Computed values

compound	symmetry	system	theory	result
MgIn2S4	P-42m	-	BLYP	lowest zone-center optical phonon frequency (negative if imaginary) 68.39 1/cm; relative permittivity εr (electronic contribution, averaged over directions) 5.369; orientationally averaged refractive index in the long-wavelength limit 2.317
orthorhombic molybdenum(VI) sulfide (MoS3)	Imma	+2% biaxial strain in the (001) plane, other dimensions held	CHGNet 0.3.0 (machine-learned potential)	lowest zone-center optical phonon frequency (negative if imaginary) -228.7 1/cm